DFT results

## CuPS3 (space group P4_2/mnm, No. 136), at 2 GPa
hybrid DFT (HSE06) results
average electron effective mass: 1.22 m₀

## Hf2ZrTiO8 (space group I-42m, No. 121)
DFT-PBEsol results
formation energy from the elements: -3.49 eV/atom

## Co2Al3 (space group P-3m1, No. 164), +1% biaxial strain in the (11-20) plane
MEAM (force field) results
ΔE vs. the undeformed cell: 2.380 meV atom⁻¹
average in-plane stress (tensile positive): 2.706 GPa

## Cs2SiF6 (space group Fm-3m, No. 225)
mBEEF results
remark: doubtful: it includes the strain energy of another functional's geometry
formation energy from the elements: -3.39 eV/atom
experimental value: formation enthalpy = -2801 kJ/mol (298 K)

## TiAu2 (space group I4/mmm, No. 139), -1.5% biaxial strain in the (110) plane
MACE-MPA-0 (machine-learned potential) results
ΔE vs. the undeformed cell: 9.514 meV atom⁻¹
average in-plane stress (tensile positive): -6.054 GPa

## KYbSe2 (space group P6_3/mmc, No. 194)
PET-OMat-S (machine-learned potential) results
arithmetic mean of the Voigt and Reuss shear moduli: 23.88 GPa
Hill-averaged Young's modulus: 58.96 GPa
C11: 74.62 GPa
C12: 22.40 GPa
C13: 18.83 GPa
C33: 64.64 GPa

## RbMgCuTe2 (space group I-4m2, No. 119)
DFT-PBEsol results
arithmetic mean of the Voigt and Reuss shear moduli: 13.09 GPa
Hill-averaged Young's modulus: 33.51 GPa
C11: 60.25 GPa
C12: 9.21 GPa
C13: 13.92 GPa

## Ag2AlGaSSe3 (space group P1, No. 1)
GW (G0W0@r²SCAN) results
computed direct band gap: 2.202 eV

## Mo4NiGaC2 (space group P-6m2, No. 187)
rSCAN results
atomic volume: 12.8 A^3/atom

## BaSb5O8 (space group P4/m)
DFT-PBEsol results
formation energy from the elements: -1.34 eV/atom

## K5AgO2Se (space group P4/mmm, No. 123), on the lattice of K5AgO2Po
hybrid DFT (HSE06) results
incompressibility: 18 GPa

## Rh3PtCu4 (space group P2/m, No. 10)
r²SCAN-L results
density of electronic states g(E) within roughly 0.2 eV on either side of the Fermi level: 0.865 states/eV per atom

## Ag2Cu3 (space group R-3m), on the lattice of Rh2Cu3
HSEsol results
density of electronic states g(E) within roughly 0.2 eV on either side of the Fermi level: 0.216 states/eV per atom

## Zr3Pt4As4 (space group I-42m), on the lattice of Zr3Pt4Sb4
HISS results
computed direct band gap: 0.931 eV
hole conductivity effective mass (directional harmonic mean): 0.269 m₀

## Pd20AgAu3 (space group I4/mmm, No. 139), +2.4% uniaxial strain along [110], other dimensions held
DFT (r2SCAN) results
⟨dNN⟩: 2.767 angstrom
minimum first-shell distance around Ag: 2.816 angstrom
largest Ag–ligand distance in the first coordination shell: 2.886 angstrom

## YPd2P2 (space group P4/nmm)
PET-OMat-S (machine-learned potential) results
arithmetic mean of the Voigt and Reuss shear moduli: 26.03 GPa
Hill-averaged Young's modulus: 73.11 GPa
C11: 158.9 GPa
C12: 96.84 GPa
C13: 119.9 GPa
C33: 167.3 GPa

## Zr2O (space group P-3m1)
vdW-DF-cx results
incompressibility: 173 GPa

## In2Ga2PSb3 (space group P3m1, No. 156)
rVV10 results
atomic volume: 31.4 A^3/atom

## GeCl2F3I (space group Cmce, No. 64)
rVV10 results
computed direct band gap: 1.732 eV

## Mn2Rh3P (space group P-3m1, No. 164)
DFT (r2SCAN) results
formation energy from the elements: -0.46 eV/atom

## CdTiN2 (space group P3m1, No. 156)
DD-r²SCANH results
computed band gap: 1.50 eV

## Ta7Ni (space group I4/mmm, No. 139)
EAM (force field) results
atomic volume: 17.1 A^3/atom

## Ba2Ge2AsP3 (space group C2), -1.6% uniaxial strain along [001]
PET-OMat-S (machine-learned potential) results
ΔE vs. the undeformed cell: 1.532 meV atom⁻¹
uniaxial stress σ (positive in tension): -1.121 GPa

## TiCoPtAl (space group I-4m2, No. 119)
hybrid DFT (HSE06) results
atomic volume: 13.5 A^3/atom